compound	space group	system	method	remark	result
amorphous In-Ga-Zn oxide (In:Ga:Zn = 10:1:1)	-	O atom (bonded to 3 In and 1 Zn at 1.98 to 2.39 Å), defect-free, quenched sample 1	r2SCAN with semicore states	such values missed their lab check; a learned potential made the glass	¹⁷O QCC (C_Q) -2.16 MHz
the gas-phase dissociation AlMe(CF3)⁺ (rearranged) → Al(CF3) + CH3⁺	-	-	ωB97M-V//ωB97X-D3(BJ)	not checked against measurements	ΔE_diss(0 K) 5.74 eV
glassy HfSiO₄	-	reaction Si-O + H2O → Si-OH + H-O of one molecule with one Si-O bond, local environment of one typical 1.61 Å bond: 4 O around the attacked Si, 1 Si and 2 Hf around the leaving O, whose remaining bonds make 96° and 159° with that bond	transition-state theory on r2SCAN+rVV10	not checked against measurements; a learned potential made the glass; other bonds change too; the search is unsure in glasses with a metal; rough, as the saddle's unstable mode wasn't resolved; the attacked bond doesn't fully break; no tunnelling or back reaction	base-10 logarithm of the per-bond reaction rate in s⁻¹ under equilibrium with the gas phase (p = 1 bar, T = 400 °C) -4.9; base-10 logarithm of the per-bond reaction rate in s⁻¹ under equilibrium with the gas phase (p = 1 bar, T = 900 °C) -0.9
2-atom ruthenium cluster on the α-cristobalite SiO₂(101) surface functionalized with 4.9 NH₂ groups per nm²	-	lowest total energy among the structures sampled, no cluster-surface reaction	PBEsol	the same calculation in r2SCAN+rVV10 missed its lab check; the surface is metastable, as it has a lower form	E/atom above the bulk metal 4.27 eV; E_b/n relative to isolated gas-phase atoms (positive = bound) 3.50 eV
Al(N(CH₃)₂)2(ad) + TiCl₄(ad) → Al(N(CH₃)₂)2Cl(ad) + TiCl₃(ad) on γ-TiAl(110) (Al-terminated)	-	-	r2SCAN+rVV10//rev-vdW-DF2	this method puts whole depositions too far uphill; the energy of spin polarization is rev-vdW-DF2's; the slab's lower magnetic state isn't used	ΔE_rxn (species adsorbed separately) 0.16 eV
Sc(Me-amd)3 adsorbed on Al/Sc-terminated Al3Sc(111)	-	Me-amd: N,N'-dimethylacetamidinate	optB88-vdW//rev-vdW-DF2	the same calculation in rev-vdW-DF2 missed its lab check on binding energies	harmonic Gibbs free energy of adsorption at 10 Pa and 200 °C -0.88 eV; harmonic Gibbs free energy of adsorption at 10 Pa and 300 °C -0.49 eV; harmonic Gibbs free energy of adsorption at 10 Pa and 400 °C -0.11 eV
the reaction SiCl2CH3* → SiClCH3* + Cl* on Ni-terminated δ-Ni2Si(100) (axes b < a < c)	-	-	optB88-vdW//rev-vdW-DF2	not checked against measurements	ΔE_rxn (species adsorbed separately) -0.07 eV
gaseous [CoBr2]2	-	-	PBE0-D3(BJ)	a ground state's spin is unsure	dipole moment 0.01 D; ε_HOMO -8.32 eV; computed frontier orbital energy gap 4.80 eV; zero-point correction 10.2 kJ mol⁻¹; standard molar entropy at 298 K 464 J/(mol K); calculated harmonic wavenumber of the strongest IR absorption band 337 1/cm
HBr adsorption complex on hydroxylated rutile SnO₂(110) (4.7 terminal OH/nm², 4.7 bridging OH/nm²)	-	coverage 0.78 per nm², reacted: split into Br (unbound) and H (on O), 1 Br-H bond opened	RPBE-D3//r2SCAN+rVV10	not checked against measurements; depends on the slab's thickness; other products may be lower	energy of reactive adsorption from the gas phase, negative for exothermic adsorption -0.70 eV
product complex of the gas-phase protolysis Ru(EtCp)2 + HI → Ru(EtCp)I + EtCpH	-	singlet; EtCpH: 1-ethylcyclopentadiene	ωB97X-D3(BJ)	-	r_H–C (bond formed during the reaction) 1.09 Å; MBO of the H–C bond that forms in the reaction 0.94
the gas-phase reaction SiF3(OiPr) → SiF3(OH) + propene	-	-	PBE0-D3(BJ)	not checked against measurements	ΔH^‡(298 K), single step 218.7 kJ mol⁻¹; one-step activation entropy at 298 K and 1 bar 7 J/(mol K)
Zr	P6₃/mmc, #194	vacancy-mediated copper diffusion, Zr-site substitutional–vacancy pair, vacancy also on the Zr site	RPBE on r2SCAN geometries	not checked against measurements	migration barrier within the (001) plane 0.73 eV; E_m (3D), upper bound 0.81 eV; peak energy of the highest impurity–vacancy exchange step, measured from the most strongly bound impurity–vacancy pair 0.73 eV; impurity–vacancy binding energy (positive if attractive) 0.06 eV